DFT results

RPBE gives cubic Laves phase Cu₂Mg an isotropic shear modulus of 35.5 GPa, an isotropic Young's modulus of 93.3 GPa, an isotropic Poisson's ratio of 0.314, an elastic constant C11 of 120 GPa, an elastic constant C12 of 65.3 GPa and an elastic constant C13 of 65.3 GPa. In experiments on Cu2Mg (Fd-3m), the shear modulus is 36 GPa (Voigt average from measured stiffnesses), the C11 is 125 GPa and the C12 is 71.7 GPa.